r²SCAN run on low-density a-InGaZnO4 model with ρ = 5.53 g·cm⁻³, O atom (bonded to 1 In, 1 Ga and 1 Zn; 2.95 Å from the defect) at interstitial H (charge -1; as H on metal; nearest metals Ga at 1.6 Å, In at 2.5 Å, In at 2.5 Å, Zn at 2.6 Å and Ga at 2.6 Å) (remark: not checked against measurements; a learned potential made the glass; usually not the lowest form at this charge; without the cell's charged background, about 0.2 eV higher per unit of positive charge; with the core hole its sign may differ) finished: initial-state O 1s binding energy relative to the average for oxygen in the defect-free film = -0.36 eV, change in the atom's initial-state O 1s binding energy on introducing the defect = -0.11 eV